monoclinic AlGa4P2Sb3 in Cm by HSE12s → orientationally averaged effective hole mass (harmonic average) 0.164 m₀
SiGe2S6 in Fdd2 by r2SCAN (remark: doubtful) → orientationally averaged effective hole mass (harmonic average) 3.133 m₀
monoclinic Sb2Ti4O11 in C2/m by PBEsol (remark: doubtful) → orientationally averaged effective hole mass (harmonic average) 2.603 m₀
rhombohedral SnAl2CaO6 in R3 by PBEsol (remark: doubtful) → orientationally averaged effective hole mass (harmonic average) 2.638 m₀
tetragonal AlInBeSe4 in I-4 by PBEsol → orientationally averaged effective hole mass (harmonic average) 0.334 m₀, arithmetic mean of the Voigt and Reuss shear moduli 26.08 GPa, E_VRH 65.07 GPa, elastic stiffness c11 65.68 GPa, elastic stiffness c12 31.68 GPa
hexagonal ZrK2H6 in P-62m by PBEsol → orientationally averaged effective hole mass (harmonic average) 2.704 m₀, arithmetic mean of the Voigt and Reuss shear moduli 23.69 GPa, E_VRH 58.83 GPa, elastic stiffness c11 66.92 GPa, elastic stiffness c12 22.98 GPa
orthorhombic AuMgRbTe2 in Cmme by r2SCAN (remark: doubtful) → orientationally averaged effective hole mass (harmonic average) 0.641 m₀
rhombohedral InVO3 in R-3 by MS-B86bl → orientationally averaged effective hole mass (harmonic average) 4.543 m₀, maximum site-projected spin moment 1.849 μB
monoclinic TcBa2H7 in Cm by r2SCAN → orientationally averaged effective hole mass (harmonic average) 4.287 m₀, arithmetic mean of the Voigt and Reuss shear moduli 13.44 GPa, E_VRH 36.09 GPa, Poisson's ratio (Voigt–Reuss–Hill average) 0.342, longitudinal sound velocity vl (polycrystalline) 3.566 km s⁻¹
orthorhombic Ca5SSe4 in Immm by r2SCAN → orientationally averaged effective hole mass (harmonic average) 0.452 m₀, arithmetic mean of the Voigt and Reuss shear moduli 37.23 GPa, E_VRH 90.68 GPa, Poisson's ratio (Voigt–Reuss–Hill average) 0.218, longitudinal sound velocity vl (polycrystalline) 5.390 km s⁻¹
rhombohedral LaInTe2 in R3m by r2SCAN → orientationally averaged effective hole mass (harmonic average) 0.263 m₀
cubic CrMgBa2O6 in Fm-3m by PBEsol (remark: doubtful) → orientationally averaged effective hole mass (harmonic average) 2.167 m₀
rhombohedral BiZn3Sr3As2H3 in R3 by MGGAC → orientationally averaged effective hole mass (harmonic average) 0.272 m₀
monoclinic AuCs4HCl2 in P2/m by optB86b-vdW (remark: doubtful) → orientationally averaged effective hole mass (harmonic average) 4.202 m₀
rhombohedral HfK2I6 in R-3 by TASK → orientationally averaged effective hole mass (harmonic average) 0.697 m₀
trigonal BiZnRbF6 in P312 by PBEsol (remark: doubtful) → orientationally averaged effective hole mass (harmonic average) 7.704 m₀
NaTlCdSe2 in C2/m by HLE16 → orientationally averaged effective hole mass (harmonic average) 0.717 m₀
hexagonal ZnCsAs in P63/mmc by WC → orientationally averaged effective hole mass (harmonic average) 0.075 m₀
triclinic CaKI2Br in P1 by PBEsol (remark: doubtful) → orientationally averaged effective hole mass (harmonic average) 1.314 m₀
monoclinic PbAg2Br4 in C2/m by TASK → orientationally averaged effective hole mass (harmonic average) 1.640 m₀
monoclinic ZnSr2O2I2 in C2/m by AM05 → orientationally averaged effective hole mass (harmonic average) 0.970 m₀
trigonal Ga5InAs6 in P31m by r2SCAN → orientationally averaged effective hole mass (harmonic average) 0.121 m₀, max. Γ phonon freq. (computed cell) 269.8 1/cm, ΔH_mix relative to InAs (P63mc) and GaAs (P63mc) 7.658 meV per atom
orthorhombic CdBa2O3 in Immm by LDA (remark: doubtful) → orientationally averaged effective hole mass (harmonic average) 0.985 m₀
NaO3At in R3c by TASK → orientationally averaged effective hole mass (harmonic average) 0.305 m₀
rhombohedral HfBaF6 in R-3m by r2SCAN+D3(BJ)-ATM (remark: doubtful) → orientationally averaged effective hole mass (harmonic average) 3.227 m₀
monoclinic ZrS2Br2 in C2/m by BEEF-vdW → orientationally averaged effective hole mass (harmonic average) 3.240 m₀, arithmetic mean of the Voigt and Reuss shear moduli 8.25 GPa, E_VRH 21.27 GPa, Poisson's ratio (Voigt–Reuss–Hill average) 0.290
monoclinic SnHgLi2SSe3 in Cm by LDA → orientationally averaged effective hole mass (harmonic average) 0.341 m₀
Mg6S2Te3Se in P1 by EV93 (remark: doubtful) → orientationally averaged effective hole mass (harmonic average) 0.861 m₀
tetragonal GaAg2BO4 in I-4 by PBEsol (remark: doubtful) → orientationally averaged effective hole mass (harmonic average) 2.936 m₀
orthorhombic Cd2BeO3 in Imm2 by r2SCAN (remark: doubtful) → orientationally averaged effective hole mass (harmonic average) 0.541 m₀
orthorhombic Pt3K2Se4 in Fmmm by rSCAN → orientationally averaged effective hole mass (harmonic average) 0.691 m₀
Sr2BiNbO6 in R-3 by HLE17 → orientationally averaged effective hole mass (harmonic average) 0.506 m₀